Computed values

We ran DFT (r2SCAN) on SrMgSn(101) in Pnma (top layer SrSn, then Sr) and found that its Sr surface-atom displacement along the outward normal, referenced to the slab center is 0.15 Å and its Sn surface-atom displacement along the outward normal, referenced to the slab center is -0.08 Å.
When Y$_3$Ni$_4$Al$_2$(001) in C2/m (top layer Y, then Ni) is calculated with DFT (r2SCAN), the Y surface-atom displacement along the outward normal, referenced to the slab center is 0.01 Å.
When the (100) surface of jadeite (NaAlSi2O6) in C2/c (ending in half a plane of NaAl over O) is calculated with DFT (r2SCAN), the Na surface-atom displacement along the outward normal, referenced to the slab center is 0.00 Å and the Al surface-atom displacement along the outward normal, referenced to the slab center is -1.30 Å.
We ran DFT (r2SCAN) on LiZnPO$_4$·H$_2$O(110) in Pna2$_1$ (top layer H, then O, half a layer of Li$_2$H$_4$, O, O, H and ZnPO$_2$) and found that its H surface-atom displacement along the outward normal, referenced to the slab center is -1.38 Å.
We ran r²SCAN+U on Mg$_2$NiO$_3$(111) in C2/m (top layer MgNiO$_2$, then Mg$_2$O$_2$) and found that its Mg surface-atom displacement along the outward normal, referenced to the slab center is -0.08 Å, its O surface-atom displacement along the outward normal, referenced to the slab center is -0.01 Å and its Ni surface-atom displacement along the outward normal, referenced to the slab center is -0.09 Å.
We ran DFT (r2SCAN) on Mg$_2$AsN$_3$(010) in Cmc2$_1$ (top layer N, then Mg$_2$As) and found that its N surface-atom displacement along the outward normal, referenced to the slab center is -0.07 Å.
We ran DFT (r2SCAN) on CaCTeO$_5$(011) in Pbca (top layer Ca, then CaTeO) and found that its Ca surface-atom displacement along the outward normal, referenced to the slab center is -0.34 Å.
When Nb$_3$B$_4$(001) in Immm (top layer Nb, then B) is calculated with DFT (r2SCAN), the Nb surface-atom displacement along the outward normal, referenced to the slab center is -0.06 Å.
When SrO$_2$(10-1) in C2/c (top layer O, then Sr) is calculated with DFT (r2SCAN), the O surface-atom displacement along the outward normal, referenced to the slab center is 0.00 Å.
When Nb$_2$Rh$_2$GaSb(101) in I-42d (top layer half a layer of Rh, then NbSb, Rh and NbGa) is calculated with DFT (r2SCAN), the Rh surface-atom displacement along the outward normal, referenced to the slab center is -0.22 Å.
When Zn$_2$BeO$_3$(010) in Imm2 (top layer Zn, then O) is calculated with DFT (r2SCAN), the Zn surface-atom displacement along the outward normal, referenced to the slab center is -0.20 Å.
We ran DFT (r2SCAN) on Sr$_3$Au$_4$Si$_4$(114) in Immm (top layer Si, then Si and SrAu) and found that its Si surface-atom displacement along the outward normal, referenced to the slab center is -0.07 Å.
We ran DFT (r2SCAN) on Ba$_7$Zr(BO$_3$)$_6$(11-20) in R-3 (top layer half a layer of Ba$_2$O$_2$, then Ba) and found that its Ba surface-atom displacement along the outward normal, referenced to the slab center is -0.22 Å and its O surface-atom displacement along the outward normal, referenced to the slab center is -0.18 Å.
When CuCrO$_2$(11-20) in P6$_3$/mmc (top layer CuCrO$_2$, then CuCrO$_2$) is calculated with r²SCAN+U, the Cr surface-atom displacement along the outward normal, referenced to the slab center is -0.17 Å, the O surface-atom displacement along the outward normal, referenced to the slab center is -0.05 Å and the Cu surface-atom displacement along the outward normal, referenced to the slab center is -0.18 Å.
We ran DFT (r2SCAN) on hP6-WB$_2$(10-11) (top layer B, then B and W) and found that its B surface-atom displacement along the outward normal, referenced to the slab center is -0.91 Å.
When RhTaO$_4$(110) in I4$_1$md (top layer 2 O, then RhTa) is calculated with DFT (r2SCAN), the O surface-atom displacement along the outward normal, referenced to the slab center is 0.04 Å.